rev-vdW-DF2 predicts that the F adatom on the Si-terminated ZrSi2(021) surface (c < a < b setting, F coverage 1.6 nm⁻², lowest-energy site) (remark: this method missed its lab check on pure metals) has a F adsorption energy relative to gas-phase HF − ½ H2, negative when exothermic of -1.44 eV.
GGA-PBEsol gives substitutional Ti on Al sites at the RuAl(110)/3C-SiC(111) interface (Si-terminated SiC) (area per solute 1.64 nm², supercell with 13:20 surface cells, rotation angle 16.1°, in-plane strains in SiC of 0.8% and -1.3%) (remark: the same calculation in r2SCAN missed its lab check; an idealized interface, with no sites tried inside the SiC) a Rice-Wang change in work of separation per solute atom, solute on the RuAl fracture surface (negative if embrittling) of 0.01 eV.
r2SCAN with HSE06 band edges predicts that a palladium-for-silicon substitution (PdSi) in zircon-type HfSiO4 (remark: less sure for a partly filled d or f shell; the host's gap may be too narrow) has a transition level ε(+1/0) measured from the VBM of 1.44 eV, a transition level ε(+1/0) measured down from the CBM of 5.81 eV, a transition level ε(0/−1) measured from the VBM of 2.57 eV, a transition level ε(0/−1) measured down from the CBM of 4.67 eV, a transition level ε(−1/−2) measured from the VBM of 3.84 eV and a transition level ε(−1/−2) measured down from the CBM of 3.41 eV.
PBEsol ΔSCF on r2SCAN+rVV10 geometries gives an O atom (bonded to Mo, and to Cu of the surface) of intact adsorbed MoO2Cl2 on adsorbate-free Cu (100) facet (surface coverage 0.99 nm⁻²) (remark: not checked against measurements; at best metastable, as a reacted form is lower) a ΔBE(O 1s) vs. O bonded to Mo in MoO2Cl2(g) (adsorbate-free surface work function Φ added) of -3.23 eV.
r²SCAN predicts that vacancy-assisted iridium migration in cubic HfC (space group Fm-3m) (C-site substitutional–vacancy pair, vacancy also on the C site) (remark: not checked against measurements) has an Eb(solute–vacancy), with Eb > 0 for attraction of 0.35 eV.
r²SCAN predicts that the fluorine-on-oxygen substitutional defect in amorphous indium-gallium-zinc oxide (In:Ga:Zn molar ratio of 2:2:1) (charge -1, as a fluoride ion, with two electrons trapped near it, with F bonded to In at 2.25 Å, In at 2.30 Å, In at 2.52 Å) (remark: a learned potential made the glass) has a highest harmonic LVM wavenumber of the defect in a rigid host of 283 1/cm and a Bader charge q_Bader of that F of -0.82 e.
rev-vdW-DF2 gives HfCpCl2 adsorbed on Hf/N-terminated HfN(100) a q_Bader(ads) of -0.52 e, a ΔΦ_ads at an area of 1.03 nm² per adsorbate of 0.25 eV and a largest harmonic frequency of the adsorbed species of 3148 1/cm.
ωB97X-D3(BJ) gives the gas-phase insertion TaH3Cp2 + SiH2 → TaH2(SiH3)Cp2 an activation entropy ΔS‡ at 298 K and 1 bar for the singlet pathway from isolated reactants of -153.9 J/(mol K) and a zero-point energy of the singlet transition state relative to the separated reactants of 12.0 kJ/mol.
r2SCAN+rVV10 + harmonic transition-state theory on rescaled rev-vdW-DF2 geometries and vibrations gives inward diffusion of S at the ferromagnetic Co(0001) surface (2.1 S atoms/nm², from its most stable site on the surface to that 2.15 to 4.3 Å deep) (remark: not checked against measurements; the saddle leads to a state with a displaced host atom) a rate constant at 200 °C expressed as log₁₀(k/s⁻¹) of -38.6, a rate constant at 300 °C expressed as log₁₀(k/s⁻¹) of -29.7 and a rate constant at 400 °C expressed as log₁₀(k/s⁻¹) of -23.4.
HSE06 on r2SCAN geometries gives an O atom (bonded to 3 Ga and 1 Zn; 3.48 Å from the defect) at an O vacancy with one H 2.0 Å away (charge -1; as H on metal; the missing O was bonded to 1 In and 2 Ga; the metals nearest to the vacant site are Ga at 1.5 Å, In at 1.6 Å, Ga at 2.3 Å, Ga at 3.3 Å and Zn at 3.6 Å) in non-crystalline In–Ga–Zn oxide with [In]:[Ga]:[Zn] = 1:4:1 (remark: such values missed their lab check; a learned potential made the glass; metals trap two of the electrons, and in HSE06 such forms are almost never as stable as charge +1) a ¹⁷O C_Q of 3.87 MHz.
HSE predicts that O interstitial in amorphous In-Ga-Zn-O (In:Ga:Zn = 2:3:1) (site mean) (remark: a learned potential made the glass; not checked against measurements; it may sooner change its charge at some sites; a lower hop is often missed) has a lowest single-hop barrier (charge -2, the spare oxide ion moves on) of 0.85 eV.
ωB97X-D3(BJ) predicts that the pre-reaction complex of the gas-phase protolysis CuCl + HBr → CuBr + HCl (spin multiplicity 1) has a distance between the Cu and Cl atoms whose bond is broken in the reaction of 2.09 Å, a Mayer bond order for the copper–chlorine bond that undergoes cleavage in the reaction of 0.97, a distance between the H and Br atoms whose bond is broken in the reaction of 1.43 Å, a Mayer bond order for the hydrogen–bromine bond that undergoes cleavage in the reaction of 0.95, a Cu–Br separation for the bond created by the reaction of 2.34 Å and a Mayer bond order (MBO) of the Cu–Br bond created during the reaction of 0.52.
r²SCAN gives an O atom (bonded to 4 In; 2.48 Å from the defect) at an O vacancy (charge +2; the missing O was bonded to 4 In; nearest metals In at 2.2 Å, In at 2.4 Å, In at 2.7 Å, In at 2.7 Å and In at 3.3 Å) in amorphous In-Ga-O with In:Ga = 3:1 (remark: not checked against measurements; a learned potential made the glass; includes a lasting rearrangement of the glass; without the cell's charged background, about 0.2 eV higher per unit of positive charge; with the core hole its sign may differ) an initial-state chemical shift of the O 1s binding energy from its mean in the defect-free film of 0.84 eV and an initial-state chemical shift of the O 1s XPS binding energy from the same atom's defect-free value of 0.48 eV.
HSE06 ΔSCF on r2SCAN geometries predicts that a Zn atom (neighbours O at 1.93, 1.95 and 2.03 Å; H at 1.64 Å; nearest metal Zn at 2.58 Å; 1.64 Å from the defect) at interstitial H (charge -1; as H on metal; nearest metals Zn at 1.6 Å, Zn at 1.7 Å, Zn at 3.1 Å, Zn at 3.5 Å and Ga at 3.5 Å) in amorphous Ga-Zn-O with Ga:Zn = 1:5 (remark: not checked against measurements; a learned potential made the glass; usually not the lowest form at this charge; includes a lasting rearrangement of the glass; without the cell's charged background, about 0.2 eV higher per unit of positive charge) has a Zn 2p core-level binding energy shift relative to the Zn average in the defect-free film of -0.01 eV.
r2SCAN with semicore states gives an O atom (bonded to 1 In and 3 Zn at 1.91 to 2.22 Å) in amorphous In-Zn-O with In:Zn = 1:2 (quenched structure 4, no defects) (remark: such values missed their lab check; a learned potential made the glass) a ¹⁷O C_Q of -1.18 MHz.
r2SCAN molecular dynamics gives a recoil event initiated on the aluminum sublattice of AlF3 (α-AlF3, 6 F neighbours, 176-atom supercell at 0 K, PKA direction [1 -0.81 -0.19 0.09], 38° from the closest bond direction, impact parameter 1.0 Å with the F atom 3.4 Å ahead, single trajectory at E_PKA = 42.8 eV) a time of maximum E_pot of 46.9 fs, a distance of the primary knock-on atom (PKA) from its initial position when the potential energy is highest of 3.20 Å, a shortest Al-Al interatomic distance in the supercell during the trajectory of 2.28 Å, an Al–F distance of closest approach in the simulation cell of 1.27 Å and a shortest F-F interatomic distance in the supercell during the trajectory of 1.70 Å.
PBE0-D3(BJ) on r2SCAN+rVV10 geometries gives the reaction Ge-Se + HF → Ge-F + H-Se of one molecule with one Ge-Se bond in a-GeSe2 (local geometry of one site selected for a low transition state: Ge–Se 2.56 Å, Ge–Se–Ge 111°, 2 Se nearest neighbours at the attacked Ge, 2 Ge at the leaving Se) (remark: barely checked against measurements; a learned potential made the glass; other bonds change too; probably about 0.2 eV too low, to judge by coupled cluster on molecules) a TS energy (relative to the isolated molecule and bare glass) of 0.43 eV and an activation barrier ΔE‡ referenced to the molecule's most stable precursor state at the bond of 0.50 eV.
RPBE on r2SCAN geometries predicts that diffusion of interstitial gold in hexagonal NbSi2 (space group P6222) (remark: not checked against measurements) has an activation energy for migration in three dimensions of 0.99 eV and a transition-state solution energy of Au, highest saddle, vs. elemental bulk Au of 5.00 eV.
GGA-PBEsol gives the close-packed step with a square microfacet (A-step) on the Ti termination of the (111) surface of cubic TiN (space group Fm-3m) (single-layer unreconstructed step on the (113) vicinal, terrace width 4.3 Å, second most stable termination in PBEsol at mid-range chemical potentials, lowest-CN site Ti (CN = 3), ΔN_N = +0.33 per period relative to the stoichiometric crystal and terraces, Ti site with CN 3 (cutoff 2.53 Å)) a displacement Δz from the ideal bulk site along the outward normal of the vicinal surface of -0.19 Å, an average relative bond-length change Δd/d_bulk of -6.1 % and a centre of the occupied d band (εd − EF) of -2.73 eV.
HSE gives a manganese-for-zirconium substitution (MnZr) in rhombohedral TiZrPb2O6 (space group R3m) (remark: less sure for a partly filled d or f shell; the host's gap is unsure; this method missed its lab check) a transition level ε(0/−1) measured from the VBM of 1.45 eV, a transition level ε(0/−1) measured down from the CBM of 2.47 eV, a transition level ε(−1/−2) measured from the VBM of 1.90 eV and a transition level ε(−1/−2) measured down from the CBM of 2.02 eV.
r²SCAN predicts that an additional zirconium atom in the amorphous Ru46W28N26 matrix (relaxed from the largest voids, site-averaged) (remark: not checked against measurements; a learned potential made the glass) has an incorporation energy with respect to bulk Zr of -2.25 eV.
r2SCAN+rVV10 predicts that a surface Ge atom (bonded to H and 3 Ge; 0.5 Å below the adsorbate-free surface's top heavy atom) beside reacted H2Se (split into HSe (on Ge) and H (on Ge)) on bare Ge(100), with buckled dimers (p(2×2)) (coverage 0.78 per nm²) (remark: other products may be lower) has a d(Ge–H) of 1.53 Å, a shortest Ge–Ge bond length of 2.45 Å and an upper end of the Ge–Ge bond-length range of 2.50 Å.
ωB97M-V/SMD//B3LYP-D4 predicts that the cleavage of the Si–Ge bond by aqueous F⁻ in the Si(OH)2F-GeH3 cluster model of SiGe (extra explicit waters: 3, etchant: 1 M, mechanism: associative) (remark: this method missed its lab check; ωB97M-V's barriers for Ge and SiGe are far above those from measured etch rates) has a ΔG‡ at 25 °C (maximum rise in G from the reactants or any prior minimum) of 30.8 kJ/mol, a log10 of the pseudo-first-order Eyring rate constant per bond in s⁻¹ at 25 °C and 1 mol/L etchant of 7.4 and a log_10 of the second-order transition-state theory rate constant per bond in M⁻¹ s⁻¹ (25 °C, dilute limit) of 7.4.
PBEsol on rescaled r2SCAN geometries gives an unsupported (0001) film with a thickness of 0.71 nm, made of hexagonal WC (space group P-6m2) (5 atomic planes, W termination on each side, ordered O adsorption on the top surface at 6.8 atoms nm⁻²) (remark: this method missed its lab check on elements' work functions) a WF (avg. of top and bottom faces) of 5.16 eV.